Computed values

Crystal; System; Functional; Remark; Result
aqueous cleavage of the Ga-O bond of Ga(OH)2(H2O)-OIn(OH)2(H2O) (a cluster model of an oxide of In, Ga, Zn or Sn, such as IGZO or ITO) by HF with H3O⁺; 3 more waters included explicitly, 1 mol dm⁻³ etchant with its components already associated, metal first takes up the new ligand; ωB97M-V/SMD//B3LYP-D4; "this method missed its lab check; the change with temperature is unreliable; the metal has fewer neighbors than in many solids, so may react far more easily than its film; the metal may hold too few waters; ωB97M-V's barriers on metals are below measured ones; forms with a further bridge, which can be much lower, were left out"; "effective activation Gibbs energy at 80 °C (maximum rise above the lowest preceding minimum, reactants included) 29.0 kJ mol⁻¹; log10 of the per-bond transition state theory rate in s⁻¹ at 80 °C with 1 M preformed etchant complex 8.6"
aqueous cleavage of the Ga-O bond of Ga(OH)2(H2O)-OZn(OH)(H2O)2 (a cluster model of an oxide of In, Ga, Zn or Sn, such as IGZO or ITO) by HF with H3O⁺; 3 more waters included explicitly, 1 mol dm⁻³ etchant with its components already associated, metal first takes up the new ligand; ωB97M-V/SMD//B3LYP-D4; "this method missed its lab check; the change with temperature is unreliable; the metal has fewer neighbors than in many solids, so may react far more easily than its film; the metal may hold too few waters; ωB97M-V's barriers on metals are below measured ones; forms with a further bridge, which can be much lower, were left out"; "effective activation Gibbs energy at 80 °C (maximum rise above the lowest preceding minimum, reactants included) 55.4 kJ mol⁻¹; log10 of the per-bond transition state theory rate in s⁻¹ at 80 °C with 1 M preformed etchant complex 4.7"
the aqueous cleavage of the Si-O bond of Si(C(CH3)3)(OH)2-OSiH3 (a cluster model of a low-k film or a silane's monolayer) by acid hydrolysis with H3O⁺; 3 further explicit waters, etchant at 1 mol/L, associative path; ωB97M-V/SMD//B3LYP-D4; "this method missed its lab check; the change with temperature is unreliable; probably too high, as the hydronium must stay beside the bond"; "effective activation Gibbs energy at 80 °C (maximum rise above the lowest preceding minimum, reactants included) 114.8 kJ mol⁻¹; log10 of the Eyring rate constant per bond (s⁻¹) at 80 °C and 1 M etchant -4.1; effective activation Gibbs energy at 160 °C (maximum rise above the lowest preceding minimum, reactants included) 132.0 kJ mol⁻¹; log10 of the Eyring rate constant per bond (s⁻¹) at 160 °C and 1 M etchant -3.0"
the aqueous cleavage of the Zr-O bond of Zr(OH)3-OZr(OH)3 (a cluster model of ZrO2) by HF2⁻; 6 further explicit waters, etchant at 1 mol/L, a path on which the metal first binds the new group; ωB97M-V/SMD//B3LYP-D4; "this method missed its lab check; the change with temperature is unreliable; the metal has fewer neighbors than in many solids, so may react far more easily than its film; the metal may hold too few waters; ωB97M-V's barriers on metals are below measured ones; forms with a further bridge, which can be much lower, were left out"; "effective activation Gibbs energy at 80 °C (maximum rise above the lowest preceding minimum, reactants included) 61.2 kJ mol⁻¹; log10 of the Eyring rate constant per bond (s⁻¹) at 80 °C and 1 M etchant 3.8"